First-principles data

[TASK] a regular As-As bond with added NH near the interface of Al2O3 on As-terminated GaAs(001), 1.0 Å into the GaAs from interface 1, the upper As-terminated (001) face of GaAs against Al2O3 (remark: one site in one model; one charge is only metastable; a lower structure may be missing; the passivant doesn't stay bonded at the defect; the defect moves or rebonds away from this site; the same calculation in HSE06 missed its lab check): (+1/0) charge transition level above the VBM of GaAs = -1.16 eV
[r²SCAN] As vacancy close to the GaAs(110)/HfO2 interface, 5.0 Å into the GaAs from interface 1, the upper (110) face of GaAs against HfO2, site bonded to 4 Ga (remark: one site in one model; one charge is only metastable; the same calculation in HSE06 missed its lab check): (+3/+2) charge transition level above the VBM of GaAs = -0.14 eV, (+3/+1) charge transition level above the VBM of GaAs = -0.31 eV, (+2/+1) charge transition level above the VBM of GaAs = -0.48 eV